1. bare (110)-oriented molybdenum surface, intact adsorbed GaMe3, coverage 0.89 per nm²: r2SCAN on r2SCAN+rVV10 geometries (remark: at best metastable, as a reacted form is lower) electron work function (EWF) with adsorbate 4.01 eV
2. bare Cu(111), reacted tricarbonyl(1,3-cyclohexadiene)ruthenium (split into C8H8O2Ru (on Cu) and CO (on Cu)), coverage 1.14 per nm²: r2SCAN on r2SCAN+rVV10 geometries (remark: other products may be lower) electron work function (EWF) with adsorbate 4.16 eV
3. Ru(0001) surface with a 1/4 ML p(2×2) oxygen adlayer in hcp hollow sites, intact adsorbed acetone, coverage 0.99 per nm²: r2SCAN on r2SCAN+rVV10 geometries electron work function (EWF) with adsorbate 3.82 eV
4. bare Ir(111), reacted XeF2 (split into Xe (on Ir) and 2 × F (on Ir)), coverage 0.98 per nm²: r2SCAN on r2SCAN+rVV10 geometries (remark: other products may be lower) electron work function (EWF) with adsorbate 5.63 eV
5. bare RuAl (110) substrate, intact adsorbed (2,4-dimethylpentadienyl)(ethylcyclopentadienyl)ruthenium, coverage 1.00 per nm²: r2SCAN on r2SCAN+rVV10 geometries (remark: partly dissociated, with a bond stretched by over 18%) electron work function (EWF) with adsorbate 3.41 eV